When [AsO2(C2O4)]³⁻(aq) (trigonal pyramidal, singlet, ligand bound by 1 carboxyl O; ligand, in any protonation state: oxalate) is calculated with B3LYP-D4/C-PCM with no outer waters, the As–O(carboxyl) distance is 2.308 Å and the As–O(oxo) bond distance is 1.710 Å.